compound, system, method, remark, result
clean Au(111) surface after uptake of 10.3 Cl atoms/nm², "removal of one surface atom as AuCl2(g), 0.87 nm² cell", r2SCAN+rVV10, "not checked against measurements; a rebuilt layer, which a real surface needn't reach; an upper bound", "lowest-energy removal cost among the sites examined, any ligands taken off the surface 1.81 eV"
HfO₂/SiO₂/Si(110), O atom (bonded to 3 Hf at 2.05 to 2.19 Å; 2.6 Å from the defect's centre; 1.0 Å into the amorphous HfO2 from the SiO2/HfO2 interface nearest the channel's upper face) at an O vacancy (charge +2; 1.5 Å into the amorphous HfO2 from the SiO2/HfO2 interface nearest the channel's upper face) in a stack, HSE06, one small model of the interface, "oxygen partial atomic charge (IAO scheme, ground state) -0.78 e"